Calculated properties

r2SCAN with a full core hole predicts that an O atom (of a hydroxyl; neighbours Zn at 1.96 Å (which has 5 O), Ga at 2.10 Å (5 O), Zn at 2.40 Å (5 O); H at 0.973 Å; 0.97 Å from the defect) at interstitial H (charge +1; as a hydroxyl; nearest metals Zn at 2.4 Å, Ga at 2.7 Å, Zn at 2.8 Å, Ga at 2.8 Å and Zn at 2.9 Å) in InGaZnO4 (amorphous, low density, 5.53 g/cm³) (1 eV smearing, energy calibration from the experimental ZnO peak position) (remark: such values missed their lab check; a learned potential made the glass) has an O K-edge onset energy (σ = 0.25 Mb) of 533.34 eV, an O K-edge absorption centroid position in the 528–548 eV window of 539.30 eV, an O K-edge XAS peak position (1st of 3 peaks) of 535.4 eV, a photon energy of O K-edge absorption peak 2 of 3 of 539.5 eV and an energy position of peak 3 of 3 in the O K-edge absorption spectrum of 542.5 eV. r2SCAN predicts that a Zn atom (bonded to 3 O; to 4 O without the defect; 2.74 Å from the defect) at an O vacancy holding one H (charge +1; as H on metal; the missing O was bonded to 1 Ga and 3 Zn; nearest metals Ga at 1.8 Å, Zn at 2.0 Å, Zn at 2.5 Å, Zn at 2.7 Å and Ga at 3.2 Å) in amorphous GaZnO_x (Ga/Zn = 1/5) (remark: not checked against measurements; a learned potential made the glass; without the cell's charged background, about 0.2 eV higher per unit of positive charge; with the core hole its sign may differ) has a Zn 1s binding energy shift without final-state effects, relative to the Zn average in the defect-free film of 0.49 eV and an initial-state Zn 1s core-level binding energy shift relative to the same atom in the defect-free structure of 0.71 eV. harmonic transition-state theory on optB88-vdW//rev-vdW-DF2 predicts that the dissociation of adsorbed IrCl(CO)3 into adsorbed Ir(CO)3 and adsorbed Cl on the Si-terminated (011) surface of IrSi (b < a < c setting) precovered with 7.6 I per nm² (1.57 nm² surface supercell) (remark: the same calculation in rev-vdW-DF2 missed its lab check on clean surfaces' barriers; the saddle has no imaginary mode on a rigid slab; the layer rearranges into a higher form than its reference, and a lower one may exist; may be too fast, as any rise to the separated fragments isn't counted) has a base-10 logarithm of the forward reaction rate constant in s⁻¹ at 200 °C of -17.1, a base-10 logarithm of the forward reaction rate constant in s⁻¹ at 300 °C of -12.3, a base-10 logarithm of the forward reaction rate constant in s⁻¹ at 400 °C of -8.9 and a log10 of the reactive sticking probability at 300 °C, assuming no blocking by the layer of -23.3. HSE06 ΔSCF on r2SCAN+rVV10 geometries predicts that an In atom (in C6H18ClInSbSi2; bonded to Cl and Sb, and to 2 O of the surface) of the adsorbed product of the step O-InCl2* + Sb(SiMe3)3 → O-InCl(Sb(SiMe3)2)* + SiMe3Cl (earlier: InCl3 monomer binds at O-H and loses Cl as HCl) on hydroxylated α-cristobalite SiO2(101) (single silanols, 4.9 OH/nm²) (at a coverage of 0.61/nm²) (remark: its lab check passed, but had no case like this; its calibration, in a metal, may not carry over; the product may have lower forms; less sure, as electrons probably drifted into a level that the hole pulls down) has an In 3d5/2 core ionization energy (relative to the vacuum level of the surface with no adsorbate, calibrated using one experimental peak) of 450.81 eV. RPBE on r2SCAN geometries predicts that B on Ti's site in amorphous Ti47N33O20 (mean over sites) (remark: not checked against measurements; a learned potential made the glass) has a substitutional formation energy referenced to bulk B and bulk Ti of 2.58 eV. TASK predicts that Al on Si's site with added H near the interface of nitrided SiO2 on the polar faces of 4H-SiC (nitrided SiO2/4H-SiC interface 1 (Si face, (0001)), 5.8 Å into the 4H-SiC) (remark: one site in one model; shallow levels aren't counted) has a stable charge state q at EF = EV (4H-SiC) of 0.00 e and a q(EF = EC), 4H-SiC of -2 e. PBEsol (partly with r2SCAN force constants) + T-matrix and Boltzmann transport predicts that the Cr_Zn defect in zinc(II) oxide (1 × 10^20 defects per cm^3, each with charge +1 and 3 unpaired electrons, no phonon scattering by free carriers) (remark: the same calculation in r2SCAN missed its lab check on dopants that give free carriers; the defect's scattering is probably a little low; leaves out scattering by the defect's spin or reorientation; the force constants are rough; sensitive to a small gap between the defect's levels) has an average rate of phonon scattering by defects at 1.5 THz of 18 ns⁻¹, an average rate of phonon scattering by defects at 2 THz of 56 ns⁻¹, an average rate of phonon scattering by defects at 3 THz of 57 ns⁻¹ and an average rate of phonon scattering by defects at 4 THz of 46 ns⁻¹. PBE0-D3(BJ)//ωB97X-D3(BJ) gives the gas-phase protolysis ScCp3 + N2H4 → Sc(NH2NH)Cp2 + CpH (remark: the same calculation in ωB97M-V missed its lab check on activation energies) a H(TS) − ΣH(isolated starting reactants) at 298 K for step 2 of 2 on the singlet path of -16.0 kJ mol⁻¹. optB86b-vdW on r2SCAN geometries gives Ir migration by the vacancy mechanism in TiSi2 (Fddd) (starting from Ir on Si's site and a vacancy of Si, whose lowest pair has Ir moved to Ti's site, axes a < b < c) (remark: not checked against measurements; activation energies built on it missed their lab check) a 3D migration barrier of 1.28 eV and a highest transition-state energy among the impurity hops, referenced to the ground-state impurity–vacancy complex of 1.32 eV. LAK on r2SCAN geometries predicts that a metal with a share of the trapped electrons at an O vacancy (charge 0) in amorphous InGaO_x (In/Ga = 1/1) (remark: such values missed their lab check, which had only other elements; a learned potential made the glass; some sites may ionize in a larger cell; some sites aren't minima in HSE06; some sites include a lasting rearrangement of the glass) has a mean magnitude of the ¹¹⁵In quadrupolar coupling constant C_Q over 31 sites where that atom is In of 260 MHz, a lower end of the range of ¹¹⁵In C_Q magnitudes at 31 indium sites of 65 MHz, a magnitude of the ¹¹⁵In NQCC C_Q, highest of 31 In-occupied sites of 422 MHz, a spread (1 s.d.) in the absolute value of the nuclear quadrupole coupling constant C_Q of ¹¹⁵In among 31 sites where the atom is indium of 84 MHz, an absolute value of C_Q(¹¹⁵In), averaged over the 4 sites with 3-fold oxygen coordination of 287 MHz and an absolute value of C_Q(¹¹⁵In), averaged over the 20 sites with 4-fold oxygen coordination of 274 MHz. r2SCAN gives the B_Ga-V_As associate in gallium(III) arsenide (charge state +3) (remark: such values missed their lab check; one k-point can split like atoms by about 0.3 eV) a ΔEB(As 3d) relative to the perfect crystal (initial state, mean of 3 atoms 2.7 Å from the defect centre) of 0.93 eV and a ΔEB(As 3d) relative to the perfect crystal (initial state, mean of 2 atoms 4.3 Å from the defect centre) of 0.76 eV. transition-state theory with Eckart tunneling on ωB97M-V//ωB97X-D3(BJ) predicts that the gas-phase insertion Ti(N(CH3)2)2Cl2 + SiCl2 → Ti(N(CH3)2)2(SiCl3)Cl (remark: this method missed its lab check on rates; overstated, as the saddle lies below the reactants; may be far slower at low pressure) has a high-pressure-limit log₁₀(reaction efficiency per collision) at 100 °C of -2.0, a high-pressure-limit log₁₀(reaction efficiency per collision) at 200 °C of -2.9, a high-pressure-limit log₁₀(reaction efficiency per collision) at 300 °C of -3.5 and a high-pressure-limit log₁₀(reaction efficiency per collision) at 400 °C of -4.0.